formula, symmetry, system, functional, remark, result
DyAgCu4, "F-43m, No. 216", +2% biaxial strain in the (111) plane, HSE06, "doubtful: the cells may be in different spin or electronic states, so their differences needn't come from the stated change", electronic DOS in a window of about ±0.2 eV centered on the Fermi energy 0.378 states/eV per atom; spin polarisation in the vicinity of the Fermi level -15.33 %; maximum spin magnetic moment on a single atom 5.087 μ_B
ScAgCd2, "Fm-3m, No. 225", -, LDA, -, electronic DOS in a window of about ±0.2 eV centered on the Fermi energy 0.446 states/eV per atom; average Fermi velocity 5.639 10⁵ m/s; GH 41.89 GPa; Hill Young's modulus EH 111.8 GPa; second-order elastic constant C11 131.1 GPa; second-order elastic constant C12 103.1 GPa
TiWSe4, P2/m, on the lattice of HfWSe4, LDA, -, electronic DOS in a window of about ±0.2 eV centered on the Fermi energy 0.691 states/eV per atom
RuPd3Ge4, Pm, -, TASK, -, electronic DOS in a window of about ±0.2 eV centered on the Fermi energy 0.320 states/eV per atom
NbMoS4, -, "sheet, +1% biaxial strain in its plane", r2SCAN, -, electronic DOS in a window of about ±0.2 eV centered on the Fermi energy 0.418 states/eV per atom; strain-induced change in total energy 2.842 meV per atom; avg. in-plane σ2D (tension > 0) 1.549 N/m
Ca2Pt2Hg, "Immm, No. 71", -, HISS+SOC, -, electronic DOS in a window of about ±0.2 eV centered on the Fermi energy 0.334 states/eV per atom
Sc5Ru4Ga, "P4/mmm, No. 123", -, PBEsol, doubtful, electronic DOS in a window of about ±0.2 eV centered on the Fermi energy 0.670 states/eV per atom
Ti4AuTl3, "P4/mmm, No. 123", -, rev-vdW-DF2, -, electronic DOS in a window of about ±0.2 eV centered on the Fermi energy 0.938 states/eV per atom
Zr4CN, "Cmmm, No. 65", -, WC, -, electronic DOS in a window of about ±0.2 eV centered on the Fermi energy 0.648 states/eV per atom
NbRu3, "I4/mmm, No. 139", "-3.6% uniaxial strain along [001], other dimensions held", PBEsol, -, electronic DOS in a window of about ±0.2 eV centered on the Fermi energy 1.025 states/eV per atom; average Fermi velocity 4.578 10⁵ m/s; strain-induced change in total energy 26.24 meV per atom; applied uniaxial stress (σ > 0 for tension) -16.58 GPa
PtTe2, P-3m1, -, revTPSS, -, electronic DOS in a window of about ±0.2 eV centered on the Fermi energy 0.424 states/eV per atom; average Fermi velocity 5.302 10⁵ m/s
Nb2CSb MAX phase, -, -, OFR2, -, electronic DOS in a window of about ±0.2 eV centered on the Fermi energy 0.536 states/eV per atom
Hf6InGaN, "P3m1, No. 156", -, r2SCAN, -, electronic DOS in a window of about ±0.2 eV centered on the Fermi energy 0.823 states/eV per atom
Ba2HfTaO6, "P4/mmm, No. 123", -, r2SCAN, -, electronic DOS in a window of about ±0.2 eV centered on the Fermi energy 0.244 states/eV per atom; GH 99.68 GPa; Hill Young's modulus EH 253.5 GPa; second-order elastic constant C11 312.2 GPa; second-order elastic constant C12 146.7 GPa; second-order elastic constant C13 95.94 GPa
FePt2Ni, P4/mmm, "+1.5% biaxial strain in the (001) plane, other dimensions held", LDA, -, electronic DOS in a window of about ±0.2 eV centered on the Fermi energy 0.944 states/eV per atom; average Fermi velocity 2.984 10⁵ m/s; spin polarisation in the vicinity of the Fermi level -56.50 %; maximum spin magnetic moment on a single atom 3.105 μ_B
Li3ErBi2, "P-3m1, No. 164", -, PBEsol, -, electronic DOS in a window of about ±0.2 eV centered on the Fermi energy 1.267 states/eV per atom; spin polarisation in the vicinity of the Fermi level -85.78 %; maximum spin magnetic moment on a single atom 2.488 μ_B
PdNb2Te6, "C2/m, No. 12", -1.5% uniaxial strain along [010], HSE06, -, electronic DOS in a window of about ±0.2 eV centered on the Fermi energy 0.196 states/eV per atom
LiCoN, "Pmn21, No. 31", -, r2SCAN, -, electronic DOS in a window of about ±0.2 eV centered on the Fermi energy 0.480 states/eV per atom
UBC, "Cmcm, No. 63", "+2.4% biaxial strain in the (001) plane, other dimensions held", PBEsol, -, electronic DOS in a window of about ±0.2 eV centered on the Fermi energy 1.269 states/eV per atom; strain-induced change in total energy 23.77 meV per atom; direction-averaged in-plane stress σip (positive for tension) 12.79 GPa
PtPd2Tl, "P4/mmm, No. 123", -, HSE06, -, electronic DOS in a window of about ±0.2 eV centered on the Fermi energy 0.475 states/eV per atom; average Fermi velocity 5.827 10⁵ m/s
Hf2Mo2C3, "R-3m, No. 166", -, MVS, -, electronic DOS in a window of about ±0.2 eV centered on the Fermi energy 0.528 states/eV per atom
Hg3WN4, I-42m, -1% uniaxial strain along [001], PBEsol, -, electronic DOS in a window of about ±0.2 eV centered on the Fermi energy 0.153 states/eV per atom; strain-induced change in total energy 0.314 meV per atom; applied uniaxial stress (σ > 0 for tension) -0.565 GPa
TiIr, "P4/mmm, No. 123", -, r2SCAN, -, electronic DOS in a window of about ±0.2 eV centered on the Fermi energy 0.881 states/eV per atom; average Fermi velocity 4.498 10⁵ m/s
Ti2TaOs, P4/mmm, -, LDA, -, electronic DOS in a window of about ±0.2 eV centered on the Fermi energy 0.880 states/eV per atom; average Fermi velocity 3.979 10⁵ m/s